Ti$_{3}$Cr$_{2}$Ge$_{3}$ (P6$_{3}$/mcm, no. 193) by r2SCAN+rVV10 → E$_{form}$ -0.5 eV/atom
Sc$_{3}$IrO$_{6}$ (R-3, no. 148) by r2SCAN meta-GGA → calculated band gap 2.5 eV
HfAl (Pnma), (210) surface by r2SCAN meta-GGA → E$_{ads}$(H) from r2SCAN -0.95 eV
Ba$_{3}$Ag$_{4}$Cd$_{4}$ (Immm, no. 71), neutral Ba vacancy, μ_Ba at the Ba-rich limit by r2SCAN meta-GGA → ΔE$_{f}$ 2.0 eV
TbThNi$_{2}$ (Amm2, no. 38) by r2SCAN meta-GGA → atomic volume 21 Å³ per atom
Y$_{2}$InS (10-10) surface (P6$_{3}$/mmc, no. 194) by r2SCAN meta-GGA (remark: on (10−10), next to Y) → adsorption energy ΔE$_{ads}$ of NH$_{3}$ dissociated into neighboring fragments, calculated with r2SCAN -2.14 eV
Ca4Ti4O11 (P1) by r2SCAN+rVV10 → incompressibility 164 GPa
Ba$_{3}$AlSb$_{3}$ (Cmce, no. 64) by the study of doping limits (r2SCAN, against HSE06's band edges) → E$_{C}$ − E$_{F}$ at the n-type doping limit -0.16 eV, p-type Fermi-level pinning energy above the valence-band maximum -0.04 eV, larger of the doping-limit offsets E$_{C}$ − E$_{lim}$(n) and E$_{lim}$(p) − E$_{V}$ -0.04 eV
Sm$_{2}$PdO$_{4}$ (Cmce, no. 64) by HSE06 hybrid DFT (remark: 4f levels left out) → calculated E$_{g}$ (direct) 1.78 eV
RbTaO3 (R-3) by HSE06 hybrid DFT → calculated band gap 6.1 eV
alpha-ThSiO$_{4}$ by HSE06 hybrid DFT → net magnetization 0.0 μB/atom
VMo31O48 (R3) by r2SCAN+U → atomic volume 12 Å³ per atom